Relaxed structures from a DFT study of these cases:
- MoO2Cl2 adsorbed on a full inhibitor layer of 2,2,6,6-tetramethyl-3,5-heptanedione (enol) (bound by Hthd → C11H19O2* + ½ H2; 1.7 per nm²) on bare TiN(100)
- the reaction MoO2Cl2 → MoO2Cl* + Cl* at a full inhibitor layer of 2,2,6,6-tetramethyl-3,5-heptanedione (enol) (bound by Hthd → C11H19O2* + ½ H2; 1.7 per nm²) on bare TiN(100)
- the reaction MoO2Cl2 → MoO2Cl2* (between the inhibitors) at a full inhibitor layer of 2,2,6,6-tetramethyl-3,5-heptanedione (enol) (bound by Hthd → C11H19O2* + ½ H2; 1.7 per nm²) on bare TiN(100)
- MoO2Cl2 adsorbed on a full inhibitor layer of 2,2,6,6-tetramethyl-3,5-heptanedione (enol) (bound by Hthd → C11H19O2* + ½ H2; 1.7 per nm²), less one molecule per cell, on bare TiN(100)

They can include metastable forms and reference structures, such as a clean host or a free molecule. Learned potentials proposed many of the starting structures, and made any amorphous part.

A slab (C33Cl2H57MoN80O8Ti80), relaxed in r2SCAN+rVV10 with the first 80 atoms held:
261
Lattice="13.3585 0 0 0 13.3585 0 0 0 25" pbc="T T F"
N 0 0 6
N 6.679 0 6
Ti 4.676 0.668 6
Ti 11.355 0.668 6
N 2.672 1.336 6
N 9.351 1.336 6
Ti 0.668 2.004 6
Ti 7.347 2.004 6
N 5.343 2.672 6
N 12.023 2.672 6
Ti 3.34 3.34 6
Ti 10.019 3.34 6
N 1.336 4.008 6
N 8.015 4.008 6
Ti 6.011 4.676 6
Ti 12.691 4.676 6
N 4.008 5.343 6
N 10.687 5.343 6
Ti 2.004 6.011 6
Ti 8.683 6.011 6
N 0 6.679 6
N 6.679 6.679 6
Ti 4.676 7.347 6
Ti 11.355 7.347 6
N 2.672 8.015 6
N 9.351 8.015 6
Ti 0.668 8.683 6
Ti 7.347 8.683 6
N 5.343 9.351 6
N 12.023 9.351 6
Ti 3.34 10.019 6
Ti 10.019 10.019 6
N 1.336 10.687 6
N 8.015 10.687 6
Ti 6.011 11.355 6
Ti 12.691 11.355 6
N 4.008 12.023 6
N 10.687 12.023 6
Ti 2.004 12.691 6
Ti 8.683 12.691 6
Ti 0 0 8.112
Ti 6.679 0 8.112
N 4.676 0.668 8.112
N 11.355 0.668 8.112
Ti 2.672 1.336 8.112
Ti 9.351 1.336 8.112
N 0.668 2.004 8.112
N 7.347 2.004 8.112
Ti 5.343 2.672 8.112
Ti 12.023 2.672 8.112
N 3.34 3.34 8.112
N 10.019 3.34 8.112
Ti 1.336 4.008 8.112
Ti 8.015 4.008 8.112
N 6.011 4.676 8.112
N 12.691 4.676 8.112
Ti 4.008 5.343 8.112
Ti 10.687 5.343 8.112
N 2.004 6.011 8.112
N 8.683 6.011 8.112
Ti 0 6.679 8.112
Ti 6.679 6.679 8.112
N 4.676 7.347 8.112
N 11.355 7.347 8.112
Ti 2.672 8.015 8.112
Ti 9.351 8.015 8.112
N 0.668 8.683 8.112
N 7.347 8.683 8.112
Ti 5.343 9.351 8.112
Ti 12.023 9.351 8.112
N 3.34 10.019 8.112
N 10.019 10.019 8.112
Ti 1.336 10.687 8.112
Ti 8.015 10.687 8.112
N 6.011 11.355 8.112
N 12.691 11.355 8.112
Ti 4.008 12.023 8.112
Ti 10.687 12.023 8.112
N 2.004 12.691 8.112
N 8.683 12.691 8.112
Ti 4.712 0.678 10.226
Ti 11.383 0.688 10.229
N 2.677 1.339 10.238
Ti 0.644 1.998 10.221
Ti 3.365 3.326 10.241
Ti 9.999 3.334 10.238
N 1.34 4 10.243
Ti 6.039 4.669 10.249
Ti 12.687 4.665 10.248
N 4.005 5.334 10.243
N 10.683 5.345 10.242
Ti 1.979 6.016 10.211
Ti 8.665 6.019 10.247
Ti 4.687 7.33 10.193
Ti 11.358 7.365 10.231
N 2.663 8.012 10.233
Ti 0.63 8.67 10.213
Ti 7.363 8.661 10.216
N 5.345 9.354 10.227
Ti 3.332 10.016 10.22
Ti 10.029 9.984 10.224
N 1.332 10.683 10.231
N 8.024 10.688 10.237
Ti 6.02 11.368 10.203
Ti 12.69 11.352 10.226
N 4.005 12.029 10.228
N 10.681 12.024 10.247
Ti 1.987 12.709 10.202
Ti 8.666 12.715 10.228
N 6.685 0.01 10.261
N 9.349 1.339 10.25
Ti 7.326 2.034 10.254
N 5.345 2.677 10.285
N 12.017 2.676 10.273
N 8.018 4.01 10.273
N 6.68 6.675 10.269
N 13.352 6.671 10.263
N 9.36 8.011 10.261
N 12.02 9.356 10.265
N 13.356 13.354 10.253
Ti 2.679 1.342 12.226
Ti 1.315 4.012 12.24
Ti 3.989 5.321 12.227
Ti 10.763 5.313 12.22
Ti 2.665 8.021 12.212
Ti 5.314 9.367 12.209
Ti 1.342 10.683 12.219
Ti 8.012 10.697 12.227
Ti 4.007 12.012 12.202
Ti 10.694 12.025 12.233
N 4.656 0.648 12.32
N 11.339 0.645 12.325
Ti 9.338 1.345 12.251
N 0.689 2.009 12.317
N 10.023 3.348 12.314
N 2.019 6.009 12.343
N 8.693 6.014 12.346
N 11.367 7.334 12.269
N 4.617 7.358 12.264
N 0.688 8.695 12.314
N 7.338 8.743 12.286
N 10.002 10.027 12.348
N 5.997 11.337 12.305
N 12.692 11.35 12.325
N 2.028 12.675 12.294
N 7.368 2.024 12.352
N 3.326 3.34 12.381
N 5.972 4.673 12.352
N 12.697 4.665 12.376
Ti 0.018 6.696 12.43
Ti 6.64 6.752 12.44
Ti 12.031 9.35 12.431
N 3.334 10.017 12.396
N 8.702 12.686 12.352
Ti 0.013 13.345 12.39
Ti 6.677 13.331 12.406
Ti 5.355 2.639 12.487
Ti 12.037 2.622 12.459
Ti 9.339 8.022 12.49
Ti 7.983 4.066 12.575
O 0.158 0.023 14.315
O 6.637 13.219 14.341
O 11.984 2.389 14.417
O 8.247 4.411 14.431
O 0.009 6.791 14.372
O 9.538 7.566 14.354
O 12.059 9.308 14.383
H 2.792 0.225 14.457
H 9.442 2.295 14.496
O 5.42 2.446 14.483
Mo 8.206 6.29 14.468
H 6.754 10.683 14.541
H 2.024 11.492 14.729
H 1.568 4.84 14.757
Cl 6.144 7.433 14.784
H 10.344 11.036 14.807
H 8.325 11.294 15.116
H 5.747 4.774 15.18
H 9.54 0.708 15.343
H 11.839 11.859 15.283
H 10.679 4.328 15.416
H 4.018 4.53 15.429
C 7.358 10.894 15.428
C 0.335 0.313 15.54
C 2.729 0.486 15.518
C 9.438 1.793 15.467
H 0.07 4.285 15.527
H 2.753 6.853 15.473
H 2.584 1.566 15.61
C 11.856 1.948 15.605
C 0.05 7.006 15.624
C 12.096 9.13 15.638
C 6.41 13.211 15.589
C 5.567 2.206 15.722
C 1.054 4.718 15.717
H 4.656 11.167 15.708
C 10.953 11.347 15.661
C 1.692 11.578 15.768
H 8.471 1.999 15.924
C 4.985 4.607 15.936
H 0.745 11.047 15.854
H 3.682 0.233 15.978
H 7.521 9.953 15.951
H 9.492 9.001 16.132
C 12.814 1.138 16.231
C 1.574 13.061 16.164
C 5.962 0.975 16.272
C 10.585 2.356 16.328
H 1.632 4.019 16.322
C 12.768 8.07 16.255
C 6.617 11.882 16.326
H 10.376 12.054 16.261
C 10.543 3.882 16.403
C 0.948 6.07 16.431
H 2.427 11.068 16.393
C 2.324 6.758 16.475
C 11.321 10.126 16.506
H 4.972 5.47 16.6
C 5.233 11.291 16.63
C 5.302 3.343 16.715
H 9.594 4.236 16.8
H 7.422 3.783 16.907
Cl 8.229 6.443 16.869
H 2.242 7.755 16.913
C 10.058 9.39 16.975
H 3.21 2.859 17.129
H 11.34 4.242 17.058
H 3.014 6.17 17.081
H 5.344 10.305 17.089
H 5.909 0.903 17.347
H 12.81 1.092 17.309
H 12.79 8.079 17.333
H 4.664 11.929 17.309
H 13.049 11.028 17.514
H 8.363 12.534 17.457
C 6.572 3.561 17.551
H 10.316 8.538 17.605
H 9.434 10.073 17.555
C 7.385 12.081 17.636
H 10.521 0.688 17.734
C 10.463 1.779 17.736
C 4.145 3.008 17.667
C 1.638 13.241 17.68
C 12.088 10.578 17.754
H 12.779 5.535 17.899
C 0.461 5.858 17.867
H 1.625 0.939 17.951
H 7.536 11.113 18.12
H 2.568 12.813 18.06
H 9.497 2.069 18.155
H 6.805 2.687 18.162
H 6.434 4.419 18.211
H 0.809 12.746 18.188
H 4.343 2.112 18.259
H 1.075 5.089 18.344
H 11.489 11.325 18.282
H 6.842 12.716 18.337
H 11.239 2.165 18.402
H 4.006 3.842 18.361
H 12.26 9.754 18.447
H 0.556 6.764 18.467

A slab (C33Cl2H57MoN80O8Ti80), relaxed in r2SCAN+rVV10 with the first 80 atoms held:
261
Lattice="13.3585 0 0 0 13.3585 0 0 0 25" pbc="T T F"
N 0 0 6
N 6.679 0 6
Ti 4.676 0.668 6
Ti 11.355 0.668 6
N 2.672 1.336 6
N 9.351 1.336 6
Ti 0.668 2.004 6
Ti 7.347 2.004 6
N 5.343 2.672 6
N 12.023 2.672 6
Ti 3.34 3.34 6
Ti 10.019 3.34 6
N 1.336 4.008 6
N 8.015 4.008 6
Ti 6.011 4.676 6
Ti 12.691 4.676 6
N 4.008 5.343 6
N 10.687 5.343 6
Ti 2.004 6.011 6
Ti 8.683 6.011 6
N 0 6.679 6
N 6.679 6.679 6
Ti 4.676 7.347 6
Ti 11.355 7.347 6
N 2.672 8.015 6
N 9.351 8.015 6
Ti 0.668 8.683 6
Ti 7.347 8.683 6
N 5.343 9.351 6
N 12.023 9.351 6
Ti 3.34 10.019 6
Ti 10.019 10.019 6
N 1.336 10.687 6
N 8.015 10.687 6
Ti 6.011 11.355 6
Ti 12.691 11.355 6
N 4.008 12.023 6
N 10.687 12.023 6
Ti 2.004 12.691 6
Ti 8.683 12.691 6
Ti 0 0 8.112
Ti 6.679 0 8.112
N 4.676 0.668 8.112
N 11.355 0.668 8.112
Ti 2.672 1.336 8.112
Ti 9.351 1.336 8.112
N 0.668 2.004 8.112
N 7.347 2.004 8.112
Ti 5.343 2.672 8.112
Ti 12.023 2.672 8.112
N 3.34 3.34 8.112
N 10.019 3.34 8.112
Ti 1.336 4.008 8.112
Ti 8.015 4.008 8.112
N 6.011 4.676 8.112
N 12.691 4.676 8.112
Ti 4.008 5.343 8.112
Ti 10.687 5.343 8.112
N 2.004 6.011 8.112
N 8.683 6.011 8.112
Ti 0 6.679 8.112
Ti 6.679 6.679 8.112
N 4.676 7.347 8.112
N 11.355 7.347 8.112
Ti 2.672 8.015 8.112
Ti 9.351 8.015 8.112
N 0.668 8.683 8.112
N 7.347 8.683 8.112
Ti 5.343 9.351 8.112
Ti 12.023 9.351 8.112
N 3.34 10.019 8.112
N 10.019 10.019 8.112
Ti 1.336 10.687 8.112
Ti 8.015 10.687 8.112
N 6.011 11.355 8.112
N 12.691 11.355 8.112
Ti 4.008 12.023 8.112
Ti 10.687 12.023 8.112
N 2.004 12.691 8.112
N 8.683 12.691 8.112
Ti 4.714 0.674 10.221
Ti 11.385 0.683 10.225
N 2.675 1.338 10.235
N 9.352 1.335 10.247
Ti 0.64 1.998 10.223
Ti 7.324 2.017 10.226
Ti 3.357 3.325 10.234
Ti 10.015 3.339 10.231
N 1.339 4.003 10.244
Ti 6.035 4.663 10.23
Ti 12.691 4.671 10.237
N 4.006 5.341 10.243
Ti 1.982 6.02 10.218
N 6.681 6.676 10.249
Ti 4.684 7.355 10.201
Ti 11.369 7.355 10.23
N 2.666 8.012 10.238
Ti 0.641 8.67 10.22
Ti 7.329 8.678 10.235
Ti 3.359 10.005 10.207
Ti 10.033 9.994 10.209
N 1.34 10.683 10.231
N 8.02 10.688 10.243
Ti 6.01 11.346 10.22
Ti 12.69 11.36 10.22
N 4.005 12.026 10.23
N 10.679 12.026 10.242
Ti 1.987 12.709 10.206
Ti 8.658 12.705 10.231
N 6.682 -0.001 10.265
N 5.341 2.673 10.269
N 12.018 2.677 10.273
N 8.02 4.008 10.278
N 10.686 5.346 10.266
Ti 8.687 6.025 10.294
N -0.001 6.673 10.266
N 9.353 8.021 10.264
N 5.344 9.352 10.262
N 12.027 9.357 10.261
N 0 13.356 10.252
Ti 2.681 1.337 12.224
Ti 9.359 1.323 12.241
Ti 1.328 4.013 12.239
Ti 3.998 5.323 12.227
Ti 2.677 8.017 12.228
Ti 1.339 10.692 12.211
Ti 7.981 10.702 12.241
Ti 4.015 12.006 12.206
Ti 10.693 12.015 12.23
N 4.649 0.65 12.311
N 11.342 0.646 12.321
N 0.69 2.014 12.313
N 7.361 2.001 12.333
N 10.024 3.33 12.315
N 5.983 4.671 12.311
Ti 10.726 5.326 12.298
N 2.024 6.007 12.347
N 8.694 6.021 12.31
Ti 6.643 6.719 12.329
N 4.664 7.321 12.297
N 11.372 7.352 12.275
N 0.699 8.7 12.317
N 7.329 8.716 12.313
N 3.316 10.031 12.31
N 10.014 10.05 12.336
N 5.996 11.342 12.328
N 12.7 11.359 12.324
N 2.028 12.679 12.295
Ti 6.675 0.008 12.427
N 3.322 3.342 12.37
N 12.691 4.672 12.367
Ti 0.014 6.694 12.438
Ti 5.3 9.349 12.441
Ti 12.063 9.358 12.432
N 8.697 12.686 12.357
Ti 0.009 13.353 12.393
Ti 12.032 2.641 12.457
Ti 5.329 2.669 12.458
Ti 7.975 3.936 12.479
Ti 9.404 8.124 12.455
O 0.163 0.053 14.317
O 8.1 4.315 14.335
Mo 8.481 6.142 14.332
O 9.397 7.783 14.271
O 6.608 0.007 14.366
H 2.841 0.282 14.445
O 11.996 2.42 14.41
O 5.37 2.582 14.422
O 0.007 6.795 14.372
O 12.08 9.322 14.38
H 9.448 2.289 14.552
H 6.796 10.932 14.727
H 1.937 11.561 14.667
H 1.58 4.801 14.803
Cl 4.951 9.076 14.769
H 10.381 11.089 14.81
H 5.797 5.021 15.022
H 4.052 4.742 15.201
H 8.411 11.53 15.189
H 10.615 4.361 15.332
H 11.916 11.844 15.278
H 9.61 0.735 15.438
H 13.342 4.332 15.414
C 0.367 0.357 15.535
C 2.77 0.544 15.505
C 9.485 1.818 15.537
H 2.7 6.848 15.529
C 6.473 0.099 15.626
H 2.623 1.622 15.599
C 11.896 2.009 15.613
C 0.014 6.993 15.628
C 12.091 9.133 15.635
C 7.453 11.166 15.564
C 5.57 2.435 15.667
C 0.969 4.695 15.708
C 4.998 4.86 15.744
C 11.009 11.374 15.66
C 1.759 11.634 15.744
H 3.723 0.29 15.968
H 8.527 2.017 16.017
H 0.87 11.048 15.974
H 9.468 9.07 16.11
H 7.613 10.24 16.114
C 1.618 13.11 16.148
C 12.861 1.199 16.23
H 2.611 11.175 16.247
H 4.787 11.429 16.221
C 6.021 1.25 16.261
C 10.639 2.438 16.349
H 1.436 3.944 16.344
C 10.543 3.963 16.347
C 12.726 8.053 16.255
H 10.467 12.103 16.263
H 4.933 5.75 16.368
C 0.879 6.038 16.443
C 2.259 6.712 16.52
C 11.332 10.139 16.501
C 6.802 12.216 16.46
C 5.283 3.622 16.59
Cl 7.92 6.642 16.564
H 9.595 4.296 16.769
H 3.173 3.158 16.914
H 7.405 3.984 16.898
H 11.348 4.394 16.943
H 2.184 7.693 16.994
C 10.05 9.425 16.958
C 5.483 11.668 17.025
H 2.938 6.095 17.11
H 6.029 1.235 17.34
H 12.882 1.172 17.308
H 12.725 8.052 17.333
H 8.674 12.984 17.282
C 4.081 3.31 17.495
C 6.503 3.855 17.493
H 13.073 11.001 17.525
H 10.292 8.556 17.572
H 9.446 10.11 17.555
H 5.675 10.741 17.571
C 7.732 12.558 17.63
H 5.021 12.387 17.706
C 1.689 13.275 17.664
H 10.653 0.843 17.843
C 10.568 1.931 17.788
C 12.102 10.567 17.757
H 1.691 0.972 17.947
H 12.686 5.511 17.898
C 0.372 5.822 17.872
H 2.613 12.829 18.035
H 4.253 2.418 18.101
H 6.359 4.765 18.075
H 9.607 2.219 18.22
H 6.649 3.024 18.186
H 3.914 4.151 18.173
H 7.953 11.646 18.189
H 0.853 12.787 18.169
H 11.513 11.321 18.287
H 7.279 13.266 18.325
H 11.354 2.371 18.408
H 0.973 5.046 18.351
H 12.255 9.735 18.445
H 0.471 6.725 18.476

A slab (C22Cl2H38MoN80O6Ti80), relaxed in r2SCAN+rVV10 with the first 80 atoms held:
229
Lattice="13.3585 0 0 0 13.3585 0 0 0 25" pbc="T T F"
N 0 0 6
N 6.679 0 6
Ti 4.676 0.668 6
Ti 11.355 0.668 6
N 2.672 1.336 6
N 9.351 1.336 6
Ti 0.668 2.004 6
Ti 7.347 2.004 6
N 5.343 2.672 6
N 12.023 2.672 6
Ti 3.34 3.34 6
Ti 10.019 3.34 6
N 1.336 4.008 6
N 8.015 4.008 6
Ti 6.011 4.676 6
Ti 12.691 4.676 6
N 4.008 5.343 6
N 10.687 5.343 6
Ti 2.004 6.011 6
Ti 8.683 6.011 6
N 0 6.679 6
N 6.679 6.679 6
Ti 4.676 7.347 6
Ti 11.355 7.347 6
N 2.672 8.015 6
N 9.351 8.015 6
Ti 0.668 8.683 6
Ti 7.347 8.683 6
N 5.343 9.351 6
N 12.023 9.351 6
Ti 3.34 10.019 6
Ti 10.019 10.019 6
N 1.336 10.687 6
N 8.015 10.687 6
Ti 6.011 11.355 6
Ti 12.691 11.355 6
N 4.008 12.023 6
N 10.687 12.023 6
Ti 2.004 12.691 6
Ti 8.683 12.691 6
Ti 0 0 8.112
Ti 6.679 0 8.112
N 4.676 0.668 8.112
N 11.355 0.668 8.112
Ti 2.672 1.336 8.112
Ti 9.351 1.336 8.112
N 0.668 2.004 8.112
N 7.347 2.004 8.112
Ti 5.343 2.672 8.112
Ti 12.023 2.672 8.112
N 3.34 3.34 8.112
N 10.019 3.34 8.112
Ti 1.336 4.008 8.112
Ti 8.015 4.008 8.112
N 6.011 4.676 8.112
N 12.691 4.676 8.112
Ti 4.008 5.343 8.112
Ti 10.687 5.343 8.112
N 2.004 6.011 8.112
N 8.683 6.011 8.112
Ti 0 6.679 8.112
Ti 6.679 6.679 8.112
N 4.676 7.347 8.112
N 11.355 7.347 8.112
Ti 2.672 8.015 8.112
Ti 9.351 8.015 8.112
N 0.668 8.683 8.112
N 7.347 8.683 8.112
Ti 5.343 9.351 8.112
Ti 12.023 9.351 8.112
N 3.34 10.019 8.112
N 10.019 10.019 8.112
Ti 1.336 10.687 8.112
Ti 8.015 10.687 8.112
N 6.011 11.355 8.112
N 12.691 11.355 8.112
Ti 4.008 12.023 8.112
Ti 10.687 12.023 8.112
N 2.004 12.691 8.112
N 8.683 12.691 8.112
N 6.684 0.004 10.236
Ti 4.689 0.686 10.216
Ti 11.389 0.676 10.225
N 2.671 1.344 10.241
N 9.352 1.335 10.243
Ti 0.644 1.996 10.228
Ti 7.319 2.027 10.214
N 5.342 2.669 10.245
Ti 10.041 3.322 10.21
Ti 3.375 3.353 10.21
N 1.341 4.002 10.248
Ti 12.689 4.676 10.239
N 3.995 5.348 10.243
N 10.683 5.346 10.244
Ti 1.999 6.017 10.219
Ti 8.656 6.006 10.229
Ti 4.7 7.313 10.21
Ti 11.38 7.356 10.222
N 2.673 8.016 10.242
N 9.355 8.009 10.24
Ti 0.633 8.674 10.221
Ti 7.34 8.676 10.214
N 5.341 9.344 10.236
Ti 3.341 10.016 10.225
Ti 10.043 10.008 10.216
N 1.336 10.682 10.239
N 8.023 10.685 10.237
Ti 6.012 11.356 10.218
Ti 12.693 11.355 10.239
N 4.006 12.029 10.238
N 10.691 12.026 10.242
Ti 1.986 12.696 10.211
Ti 8.689 12.696 10.226
N 12.026 2.675 10.266
N 8.012 4.009 10.272
Ti 5.994 4.671 10.334
N 0.002 6.674 10.266
N 6.681 6.673 10.274
N 12.023 9.355 10.265
N 0.003 13.354 10.265
Ti 2.683 1.331 12.221
Ti 9.353 1.319 12.234
Ti 1.321 4.013 12.236
Ti 10.701 5.342 12.231
Ti 2.675 8.027 12.222
Ti 9.345 8.017 12.224
Ti 5.349 9.358 12.226
Ti 1.338 10.69 12.23
Ti 8.016 10.702 12.222
Ti 4.014 12.004 12.223
Ti 10.695 12.018 12.236
Ti 6.681 13.351 12.228
N 11.34 0.649 12.321
N 0.694 2.016 12.317
N 7.368 1.985 12.333
N 3.317 3.319 12.313
N 10.006 3.344 12.336
Ti 8.05 4.001 12.303
N 5.991 4.669 12.342
N 2.004 6.016 12.313
N 11.336 7.336 12.316
N 4.672 7.372 12.324
N 0.691 8.698 12.317
N 7.36 8.709 12.32
N 10.001 10.023 12.339
N 12.695 11.353 12.349
N 2.03 12.682 12.327
Ti 0.011 0.002 12.426
N 4.676 0.65 12.35
Ti 12.027 2.656 12.426
N 12.693 4.674 12.353
Ti 3.992 5.362 12.449
N 8.706 6.015 12.353
Ti 0.001 6.693 12.431
Ti 12.024 9.347 12.426
N 3.343 10.018 12.389
N 6.015 11.353 12.388
N 8.687 12.687 12.388
Ti 6.691 6.688 12.454
Ti 5.357 2.642 12.583
O 0.11 0.108 14.368
O 11.983 2.496 14.37
O 5.382 2.75 14.413
Mo 5.853 4.62 14.443
O 4.141 5.291 14.358
O 0.038 6.799 14.369
O 11.986 9.236 14.376
H 9.326 2.167 14.596
H 2.743 0.191 14.741
H 10.498 11.185 14.745
H 10.41 4.353 14.824
H 1.683 4.924 14.752
Cl 6.749 6.927 14.873
H 9.26 9.067 14.919
H 1.414 11.443 14.884
H 0.243 4.234 15.547
H 2.666 7.072 15.456
C 0.206 0.389 15.605
C 11.825 2.16 15.585
C 0.011 6.969 15.627
C 11.84 8.945 15.605
C 9.417 1.933 15.664
C 1.187 4.756 15.711
C 2.64 0.368 15.816
H 9.575 0.858 15.786
C 10.717 11.185 15.817
C 10.435 4.224 15.91
H 2.64 1.446 15.996
C 9.432 9.048 16
C 1.384 11.565 15.971
H 11.659 11.714 15.973
H 8.474 2.219 16.131
C 12.692 1.276 16.246
C 10.59 2.74 16.264
H 1.846 4.119 16.305
H 9.502 4.614 16.318
H 11.267 4.815 16.303
C 12.559 7.931 16.25
H 9.422 8.008 16.331
C 10.762 9.745 16.343
H 0.505 11.035 16.344
H 9.923 11.737 16.324
C 1.355 13.054 16.338
H 3.518 13.303 16.309
C 0.975 6.095 16.431
H 2.273 11.091 16.394
C 2.305 6.873 16.468
H 8.597 9.568 16.477
Cl 6.76 4.169 16.579
H 3.072 6.277 16.967
H 2.187 7.819 17
H 12.665 1.264 17.323
H 12.482 7.881 17.323
C 10.582 2.57 17.78
H 12.874 5.365 17.882
C 0.501 5.836 17.862
C 10.95 9.765 17.859
C 1.285 13.207 17.855
H 10.598 1.517 18.07
H 11.927 10.17 18.136
H 1.339 0.896 18.157
H 9.67 3.013 18.184
H 11.437 3.07 18.243
H 10.851 8.771 18.296
H 10.183 10.397 18.311
H 2.129 12.686 18.312
H 0.366 12.775 18.259
H 1.207 5.165 18.356
H 0.458 6.752 18.453

A slab (C22Cl2H38MoN80O6Ti80), relaxed in r2SCAN+rVV10 with the first 80 atoms held:
229
Lattice="13.3585 0 0 0 13.3585 0 0 0 25" pbc="T T F"
N 0 0 6
N 6.679 0 6
Ti 4.676 0.668 6
Ti 11.355 0.668 6
N 2.672 1.336 6
N 9.351 1.336 6
Ti 0.668 2.004 6
Ti 7.347 2.004 6
N 5.343 2.672 6
N 12.023 2.672 6
Ti 3.34 3.34 6
Ti 10.019 3.34 6
N 1.336 4.008 6
N 8.015 4.008 6
Ti 6.011 4.676 6
Ti 12.691 4.676 6
N 4.008 5.343 6
N 10.687 5.343 6
Ti 2.004 6.011 6
Ti 8.683 6.011 6
N 0 6.679 6
N 6.679 6.679 6
Ti 4.676 7.347 6
Ti 11.355 7.347 6
N 2.672 8.015 6
N 9.351 8.015 6
Ti 0.668 8.683 6
Ti 7.347 8.683 6
N 5.343 9.351 6
N 12.023 9.351 6
Ti 3.34 10.019 6
Ti 10.019 10.019 6
N 1.336 10.687 6
N 8.015 10.687 6
Ti 6.011 11.355 6
Ti 12.691 11.355 6
N 4.008 12.023 6
N 10.687 12.023 6
Ti 2.004 12.691 6
Ti 8.683 12.691 6
Ti 0 0 8.112
Ti 6.679 0 8.112
N 4.676 0.668 8.112
N 11.355 0.668 8.112
Ti 2.672 1.336 8.112
Ti 9.351 1.336 8.112
N 0.668 2.004 8.112
N 7.347 2.004 8.112
Ti 5.343 2.672 8.112
Ti 12.023 2.672 8.112
N 3.34 3.34 8.112
N 10.019 3.34 8.112
Ti 1.336 4.008 8.112
Ti 8.015 4.008 8.112
N 6.011 4.676 8.112
N 12.691 4.676 8.112
Ti 4.008 5.343 8.112
Ti 10.687 5.343 8.112
N 2.004 6.011 8.112
N 8.683 6.011 8.112
Ti 0 6.679 8.112
Ti 6.679 6.679 8.112
N 4.676 7.347 8.112
N 11.355 7.347 8.112
Ti 2.672 8.015 8.112
Ti 9.351 8.015 8.112
N 0.668 8.683 8.112
N 7.347 8.683 8.112
Ti 5.343 9.351 8.112
Ti 12.023 9.351 8.112
N 3.34 10.019 8.112
N 10.019 10.019 8.112
Ti 1.336 10.687 8.112
Ti 8.015 10.687 8.112
N 6.011 11.355 8.112
N 12.691 11.355 8.112
Ti 4.008 12.023 8.112
Ti 10.687 12.023 8.112
N 2.004 12.691 8.112
N 8.683 12.691 8.112
N 6.685 0.009 10.235
Ti 4.682 0.667 10.212
Ti 11.387 0.68 10.226
N 2.668 1.344 10.239
N 9.352 1.337 10.245
Ti 0.64 1.998 10.223
Ti 7.33 2.042 10.233
Ti 10.038 3.329 10.227
Ti 3.369 3.362 10.219
N 1.338 4.004 10.245
Ti 12.691 4.675 10.245
N 3.998 5.345 10.248
N 10.684 5.347 10.249
Ti 1.998 6.018 10.222
Ti 8.653 5.99 10.22
Ti 4.697 7.307 10.201
Ti 11.379 7.354 10.226
N 2.672 8.016 10.242
N 9.354 8.007 10.24
Ti 0.632 8.674 10.221
Ti 7.337 8.668 10.214
N 5.34 9.345 10.238
Ti 3.338 10.016 10.226
Ti 10.041 10.015 10.21
N 1.334 10.681 10.235
N 8.021 10.682 10.237
Ti 12.69 11.349 10.231
Ti 6.014 11.359 10.213
N 4.002 12.023 10.23
N 10.689 12.029 10.238
Ti 1.981 12.695 10.21
Ti 8.684 12.697 10.221
N 5.341 2.673 10.267
N 12.025 2.676 10.276
N 8.02 4.007 10.27
Ti 6.007 4.688 10.343
N 0.001 6.673 10.271
N 6.684 6.682 10.254
N 12.021 9.353 10.261
N 0 13.354 10.258
Ti 2.66 1.321 12.216
Ti 9.348 1.329 12.231
Ti 1.323 4.013 12.232
Ti 10.714 5.336 12.235
Ti 2.672 8.026 12.223
Ti 9.346 8.024 12.22
Ti 5.348 9.364 12.224
Ti 1.335 10.689 12.231
Ti 8.012 10.701 12.221
Ti 4.014 12.012 12.214
Ti 10.687 12.021 12.228
Ti 6.688 13.345 12.227
N 4.668 0.641 12.337
N 11.339 0.651 12.334
N 0.69 2.008 12.325
N 7.357 1.982 12.348
N 3.317 3.326 12.319
N 10.031 3.332 12.325
N 6.006 4.639 12.327
N 1.999 6.015 12.318
N 8.704 6.027 12.324
N 11.334 7.335 12.32
N 4.657 7.385 12.29
N 0.686 8.701 12.32
N 7.359 8.72 12.341
N 9.997 10.028 12.327
N 12.688 11.352 12.332
N 2.029 12.682 12.322
Ti 5.315 2.597 12.397
Ti 8.045 4.012 12.413
N 12.692 4.673 12.368
Ti 13.357 6.702 12.446
Ti 12.014 9.35 12.417
N 3.341 10.018 12.382
N 6.013 11.354 12.385
N 8.685 12.69 12.388
Ti 0.001 13.345 12.402
Ti 12.035 2.639 12.468
Ti 3.982 5.354 12.507
Ti 6.692 6.703 12.518
Mo 5.927 5.025 14.325
O 0.102 13.353 14.35
O 4.095 5.392 14.4
O 0.059 6.864 14.395
O 11.929 9.267 14.361
O 12.068 2.51 14.452
O 6.611 6.736 14.454
H 1.779 11.474 14.538
H 1.688 5.06 14.841
H 9.277 9.265 14.751
H 10.68 11.328 14.824
H 3.029 0.184 14.93
Cl 5.225 2.589 14.865
Cl 8.134 4.073 14.881
H 2.711 7.374 15.016
H 10.79 4.462 15.08
C 0.41 0.306 15.54
C 0.131 7.158 15.629
C 11.812 9 15.599
H 0.491 10.896 15.618
C 1.467 11.384 15.584
C 12.307 2.334 15.688
H 9.705 2.1 15.797
C 9.379 9.127 15.832
C 1.503 5.069 15.915
C 10.727 11.237 15.912
C 2.816 0.089 16
H 0.647 4.43 16.133
C 11.136 4.518 16.112
H 12.026 5.145 16.14
C 2.505 7.372 16.089
H 9.335 8.058 16.052
H 2.195 10.748 16.091
C 13.216 1.397 16.208
H 11.639 11.736 16.249
C 1.452 12.773 16.229
C 12.625 8.073 16.254
H 8.524 9.61 16.313
C 10.696 9.759 16.322
H 9.871 11.765 16.338
H 2.852 1.088 16.436
H 2.388 4.645 16.393
C 1.272 6.502 16.406
H 2.347 8.397 16.432
H 3.615 12.846 16.444
H 3.391 6.961 16.576
C 11.432 3.124 16.667
H 10.356 5.003 16.701
C 10.147 2.278 16.777
H 10.373 1.315 17.24
H 0.079 1.483 17.258
H 12.603 8.069 17.331
H 9.405 2.798 17.388
C 1.203 12.622 17.733
C 10.774 9.651 17.842
C 1.05 6.498 17.919
H 0.199 12.24 17.933
H 13.032 3.702 18.043
C 12.032 3.266 18.068
H 1.925 11.916 18.15
H 0.112 6.007 18.187
H 10.664 8.619 18.18
H 11.72 10.043 18.224
H 1.325 0.206 18.267
H 1.041 7.508 18.333
H 9.965 10.233 18.289
H 1.866 5.954 18.399
H 12.084 2.31 18.592
H 11.392 3.925 18.66
